Computed values

barium strontium rhodium hydride (BaSrRhH5) (Imm2, #44), uniaxial strain ∥ [100]: +2.4%, transverse dimensions constant / MS2 / direction-averaged hole mass mh (harmonic mean): 1.822 m₀ / energy difference ΔE with respect to the unstrained lattice: 1.163 meV atom⁻¹ / σ (uniaxial, tension positive): 1.499 GPa
HgZn2S2Te (Cm, #8) / PET-MAD-S 1.6 (machine-learned potential) / incompressibility: 57 GPa
InTlB2O6 (R-3, #148) / r²SCAN / direction-averaged hole mass mh (harmonic mean): 1.486 m₀
Ir3CoLa2B4C2 (P4_2/nnm, #134) / r²SCAN / DOS within ~0.4 eV of EF: 0.533 states/eV per atom / energy per atom referenced to the C222 atomic arrangement: 1.533 meV atom⁻¹